First-principles data

WSi3O8 (Immm) by PET-OMAD-S (machine-learned potential) -> polycrystalline shear modulus in the Voigt-Reuss-Hill approximation 160.5 GPa, Young's modulus E in the Hill approximation 403.3 GPa, maximum zone-centre vibrational frequency of the computational cell 909.1 cm^-1, Poisson's ratio (Hill) 0.256, speed of sound (longitudinal, polycrystalline) 8.859 km/s, polycrystalline transverse sound velocity 5.071 km/s
Ba3Au2In7 (R-3m) by SevenNet-0 (machine-learned potential) -> polycrystalline shear modulus in the Voigt-Reuss-Hill approximation 8.84 GPa, Young's modulus E in the Hill approximation 24.48 GPa, single-crystal elastic constant C11 44.34 GPa, single-crystal elastic constant C12 28.92 GPa, single-crystal elastic constant C13 30.07 GPa, single-crystal elastic constant C33 53.50 GPa
MgZr2Ti (P4/mmm) by MACE-MPA-0 (machine-learned potential) -> polycrystalline shear modulus in the Voigt-Reuss-Hill approximation 34.70 GPa, Young's modulus E in the Hill approximation 90.35 GPa, single-crystal elastic constant C11 147.8 GPa, single-crystal elastic constant C12 21.42 GPa, single-crystal elastic constant C13 61.49 GPa, single-crystal elastic constant C33 99.54 GPa
InLaCa2Se4 (#10) by r2SCAN -> polycrystalline shear modulus in the Voigt-Reuss-Hill approximation 24.00 GPa, Young's modulus E in the Hill approximation 61.32 GPa, Poisson's ratio (Hill) 0.278, speed of sound (longitudinal, polycrystalline) 4.070 km/s, polycrystalline transverse sound velocity 2.257 km/s, elastic Debye temperature θ_D 244.7 K
Ti2PtSe6 (P-31m) by rev-vdW-DF2 -> polycrystalline shear modulus in the Voigt-Reuss-Hill approximation 13.96 GPa, Young's modulus E in the Hill approximation 36.78 GPa, single-crystal elastic constant C11 79.56 GPa, single-crystal elastic constant C12 37.11 GPa, single-crystal elastic constant C13 18.16 GPa, single-crystal elastic constant C33 33.74 GPa
Mn2TaSi (#225) by SevenNet-0 (machine-learned potential) -> polycrystalline shear modulus in the Voigt-Reuss-Hill approximation 45.35 GPa, Young's modulus E in the Hill approximation 127.5 GPa, single-crystal elastic constant C11 271.6 GPa, single-crystal elastic constant C12 204.3 GPa, single-crystal elastic constant C44 55.37 GPa, Poisson's ratio (Hill) 0.406
AlCuPt (#216) by PET-OMat-S (machine-learned potential) -> polycrystalline shear modulus in the Voigt-Reuss-Hill approximation 10.62 GPa, Young's modulus E in the Hill approximation 31.01 GPa, single-crystal elastic constant C11 145.6 GPa, single-crystal elastic constant C12 123.6 GPa, single-crystal elastic constant C44 10.37 GPa, Poisson's ratio (Hill) 0.461
Ra2SH2 (#139) by PBEsol -> polycrystalline shear modulus in the Voigt-Reuss-Hill approximation 16.36 GPa, Young's modulus E in the Hill approximation 42.91 GPa, single-crystal elastic constant C11 75.73 GPa, single-crystal elastic constant C12 14.27 GPa, single-crystal elastic constant C13 21.26 GPa, single-crystal elastic constant C33 77.09 GPa